First-principles data

- amorphous InGaZnO4 cooled from the melt at 3 K/ps, O atom (neighbours Ga at 1.83 Å (which has 4 O), Zn at 1.89 Å (4 O), Ga at 2.00 Å (4 O), In at 2.65 Å (6 O); 2.06 Å from the defect) at an O vacancy (charge +2; the missing O was bonded to 2 Ga and 1 Zn; nearest metals Ga at 1.9 Å, Zn at 1.9 Å, Ga at 2.0 Å, Zn at 3.2 Å and Zn at 3.3 Å): r2SCAN with a full core hole (remark: such values missed their lab check; a learned potential made the glass) shift of the onset of the O K-edge absorption (relative to the same atom without the defect) 0.59 eV, shift of the centroid of the O K-edge absorption (relative to the same atom without the defect) 0.15 eV